{"formula": "Bi1 Pm1 Rb2 S4", "sg": "P2/m, No. 10", "xc": "r2SCAN+rVV10", "electrons per atom (filled shells, Rb 4p)": 6.0, "band centre from the valence band top (filled shells, Rb 4p) [eV]": -10.34, "electrons per atom (filled shells, Pm 5d)": 1.8, "electrons per atom (filled shells, Bi 6s)": 2.0, "band centre from the valence band top (filled shells, Bi 6s) [eV]": -9.53, "electrons per atom (filled shells, Bi 6p)": 2.1}
{"formula": "Ac1 K1 S4 Sr2", "sg": "P2/m, No. 10", "xc": "r2SCAN+rVV10", "electrons per atom (filled shells, K 3p)": 6.0, "band centre from the valence band top (filled shells, K 3p) [eV]": -12.24, "electrons per atom (filled shells, Ac 6d)": 1.8, "electrons per atom (filled shells, Ac 5f)": 0.5, "band centre from the valence band top (filled shells, Ac 5f) [eV]": -2.18, "electrons per atom (filled shells, S 3p)": 5.2}
{"formula": "Ni1 S2 Te1", "sg": "R-3m, No. 166", "xc": "DFT (r2SCAN)", "electrons per atom (filled shells, Ni 3d)": 8.5, "band centre from the Fermi level (filled shells, Ni 3d) [eV]": -2.71, "electrons per atom (filled shells, Te 5s)": 2.0, "band centre from the Fermi level (filled shells, Te 5s) [eV]": -11.21, "electrons per atom (filled shells, Te 5p)": 3.7, "band centre from the Fermi level (filled shells, Te 5p) [eV]": -3.27}
{"formula": "LaMgSn", "sg": "P63/mmc", "xc": "DFT (r2SCAN)", "electrons per atom (filled shells, Sn 5p)": 3.5, "band centre from the Fermi level (filled shells, Sn 5p) [eV]": -1.99}
{"formula": "Mn6 Ni1 Pt1", "sg": "P4/mmm, No. 123", "xc": "DFT (r2SCAN)", "electrons per atom (filled shells, Mn 3d)": 5.6, "band centre from the Fermi level (filled shells, Mn 3d) [eV]": -3.21, "electrons per atom (filled shells, Ni 3d)": 8.9, "band centre from the Fermi level (filled shells, Ni 3d) [eV]": -1.95, "electrons per atom (filled shells, Pt 5d)": 9.1, "band centre from the Fermi level (filled shells, Pt 5d) [eV]": -4.01}
{"formula": "Ni7 P4", "sg": "P-6m2, No. 187", "xc": "DFT (r2SCAN)", "electrons per atom (filled shells, Ni 3d)": 8.8, "band centre from the Fermi level (filled shells, Ni 3d) [eV]": -2.81, "electrons per atom (filled shells, P 3p)": 3.8, "band centre from the Fermi level (filled shells, P 3p) [eV]": -5.72}
{"formula": "Fe1 Rb1 Se3 Yb1", "sg": "Cmcm, No. 63", "xc": "r2SCAN+rVV10", "electrons per atom (filled shells, Rb 4p)": 6.0, "band centre from the valence band top (filled shells, Rb 4p) [eV]": -11.46, "electrons per atom (filled shells, Yb 5d)": 1.9, "electrons per atom (filled shells, Yb 4f)": 13.6, "band centre from the valence band top (filled shells, Yb 4f) [eV]": -0.53, "electrons per atom (filled shells, Fe 3d)": 6.3}
{"formula": "Ag1 Mn1 Te2", "sg": "P2_1/m, No. 11", "xc": "r2SCAN+rVV10", "electrons per atom (filled shells, Te 5p)": 4.7, "band centre from the Fermi level (filled shells, Te 5p) [eV]": -2.95}
{"formula": "In3 Ru2 Sc3", "sg": "P-62m, No. 189", "xc": "DFT (r2SCAN)", "electrons per atom (filled shells, In 5p)": 2.2, "band centre from the Fermi level (filled shells, In 5p) [eV]": -2.76}
{"formula": "C16H16N4OS", "sg": "P-1, No. 2", "xc": "r2SCAN+rVV10", "electrons per atom (filled shells, C 2p)": 2.7, "band centre from the valence band top (filled shells, C 2p) [eV]": -5.37, "electrons per atom (filled shells, H 1s)": 0.7, "band centre from the valence band top (filled shells, H 1s) [eV]": -6.20, "electrons per atom (filled shells, O 2p)": 4.1, "band centre from the valence band top (filled shells, O 2p) [eV]": -4.89}
{"formula": "Gd1 O9 Ta3", "sg": "Pnma, No. 62", "xc": "DFT (r2SCAN)", "electrons per atom (filled shells, Gd 5d)": 1.1, "band centre from the valence band top (filled shells, Gd 5d) [eV]": -3.19, "electrons per atom (filled shells, Gd 4f)": 7.1, "band centre from the valence band top (filled shells, Gd 4f) [eV]": -2.76, "electrons per atom (filled shells, Ta 5d)": 2.3, "band centre from the valence band top (filled shells, Ta 5d) [eV]": -4.20}
{"formula": "Cl8 Pt1 S2", "sg": "P2_1/c, No. 14", "xc": "r2SCAN+rVV10", "electrons per atom (filled shells, Pt 5d)": 8.1, "band centre from the valence band top (filled shells, Pt 5d) [eV]": -3.56, "electrons per atom (filled shells, S 3p)": 3.5, "electrons per atom (filled shells, Cl 3p)": 5.2, "band centre from the valence band top (filled shells, Cl 3p) [eV]": -2.27}
{"formula": "C4H7N8NaO3", "sg": "P-1, No. 2", "xc": "r2SCAN+rVV10", "electrons per atom (filled shells, H 1s)": 0.4, "band centre from the valence band top (filled shells, H 1s) [eV]": -7.05}
{"formula": "In4 Mn1 Pb1 S8", "sg": "R3m, No. 160", "xc": "DFT (r2SCAN)", "electrons per atom (filled shells, Pb 6s)": 1.9, "band centre from the Fermi level (filled shells, Pb 6s) [eV]": -7.45, "electrons per atom (filled shells, Pb 6p)": 1.6, "electrons per atom (filled shells, Mn 3d)": 5.3, "band centre from the Fermi level (filled shells, Mn 3d) [eV]": -3.35, "electrons per atom (filled shells, In 5s)": 1.0}
{"formula": "C14H12O4S8", "sg": "P-1, No. 2", "xc": "r2SCAN+rVV10", "electrons per atom (filled shells, C 2p)": 2.4, "band centre from the valence band top (filled shells, C 2p) [eV]": -6.83, "electrons per atom (filled shells, H 1s)": 0.6, "band centre from the valence band top (filled shells, H 1s) [eV]": -6.90, "electrons per atom (filled shells, O 2p)": 4.1, "band centre from the valence band top (filled shells, O 2p) [eV]": -5.55}
{"formula": "Hf4C2Sb", "sg": "Cmcm", "xc": "DFT (r2SCAN)", "electrons per atom (filled shells, Hf 5d)": 3.0, "electrons per atom (filled shells, C 2p)": 3.4, "band centre from the Fermi level (filled shells, C 2p) [eV]": -3.49, "electrons per atom (filled shells, Sb 5s)": 1.4, "band centre from the Fermi level (filled shells, Sb 5s) [eV]": -10.82, "electrons per atom (filled shells, Sb 5p)": 3.6}
{"formula": "Ga2 Mg3 Zn4", "sg": "C2/m, No. 12", "xc": "DFT (r2SCAN)", "electrons per atom (filled shells, Zn 3d)": 10, "band centre from the Fermi level (filled shells, Zn 3d) [eV]": -7.82, "electrons per atom (filled shells, Ga 4s)": 1.6, "band centre from the Fermi level (filled shells, Ga 4s) [eV]": -6.75, "electrons per atom (filled shells, Ga 4p)": 3.7, "band centre from the Fermi level (filled shells, Ga 4p) [eV]": -3.10}
{"formula": "Na3CuSb3", "sg": "C2/m", "xc": "r2SCAN+rVV10", "electrons per atom (filled shells, Cu 3d)": 9.8, "band centre from the Fermi level (filled shells, Cu 3d) [eV]": -2.87, "electrons per atom (filled shells, Sb 5s)": 1.7, "band centre from the Fermi level (filled shells, Sb 5s) [eV]": -9.34, "electrons per atom (filled shells, Sb 5p)": 3.9, "band centre from the Fermi level (filled shells, Sb 5p) [eV]": -2.57}
{"formula": "Ce1 Os1 Si1", "sg": "P4/nmm, No. 129", "xc": "DFT (r2SCAN)", "electrons per atom (filled shells, Ce 5d)": 2.4, "band centre from the Fermi level (filled shells, Ce 5d) [eV]": -2.11, "electrons per atom (filled shells, Ce 4f)": 1.1, "band centre from the Fermi level (filled shells, Ce 4f) [eV]": -0.47, "electrons per atom (filled shells, Os 5d)": 7.1, "band centre from the Fermi level (filled shells, Os 5d) [eV]": -2.77}
{"formula": "Al1 Ca2 Ga3 Pt4", "sg": "P-4m2, No. 115", "xc": "DFT (r2SCAN)", "electrons per atom (filled shells, Pt 5d)": 9.1, "band centre from the Fermi level (filled shells, Pt 5d) [eV]": -3.79, "electrons per atom (filled shells, Ga 4s)": 1.3, "band centre from the Fermi level (filled shells, Ga 4s) [eV]": -6.94, "electrons per atom (filled shells, Ga 4p)": 2.4, "band centre from the Fermi level (filled shells, Ga 4p) [eV]": -3.57}
{"formula": "Ca1 Cu9 Y2", "sg": "R-3m, No. 166", "xc": "DFT (r2SCAN)", "electrons per atom (filled shells, Y 4d)": 2.4, "band centre from the Fermi level (filled shells, Y 4d) [eV]": -2.44, "electrons per atom (filled shells, Cu 3d)": 9.8, "band centre from the Fermi level (filled shells, Cu 3d) [eV]": -3.21}
{"formula": "Mn3 O12 Se4", "sg": "P-1, No. 2", "xc": "r2SCAN+U+rVV10", "electrons per atom (filled shells, Mn 3d)": 5.0, "band centre from the valence band top (filled shells, Mn 3d) [eV]": -3.48, "electrons per atom (filled shells, Se 4p)": 2.1, "band centre from the valence band top (filled shells, Se 4p) [eV]": -5.75, "electrons per atom (filled shells, O 2p)": 4.9, "band centre from the valence band top (filled shells, O 2p) [eV]": -3.84}
{"formula": "Rb3Pb2NpSe6", "sg": "C2/m", "xc": "r2SCAN+rVV10", "electrons per atom (filled shells, Np 5f)": 3.9, "band centre from the Fermi level (filled shells, Np 5f) [eV]": -0.77, "electrons per atom (filled shells, Se 4p)": 4.7, "band centre from the Fermi level (filled shells, Se 4p) [eV]": -1.60}
{"formula": "C15H15N3O2", "sg": "P-1, No. 2", "xc": "r2SCAN+rVV10", "electrons per atom (filled shells, C 2p)": 2.7, "band centre from the valence band top (filled shells, C 2p) [eV]": -5.56, "electrons per atom (filled shells, H 1s)": 0.6, "band centre from the valence band top (filled shells, H 1s) [eV]": -6.24, "electrons per atom (filled shells, O 2p)": 4.7, "band centre from the valence band top (filled shells, O 2p) [eV]": -4.56}